Calculated properties

* 4H-carborundum, Si-site As adjacent to Si-site vanadium, 4H polytype, charge 0, spin 1, on the hexagonal site of Si and the quasi-cubic site of Si, about Cs symmetry, nucleus: Si with 4 C at 1.83 to 1.91 Å, 3.1 Å from the atom with the most spin, mean of 2 alike: PBEsol on HSE06 geometries (remark: the isotropic part lacks core polarization) ²⁹Si isotropic hyperfine coupling constant -18.7 MHz, anisotropic part b of the silicon-29 hyperfine interaction (where A∥ = a + 2b) -0.91 MHz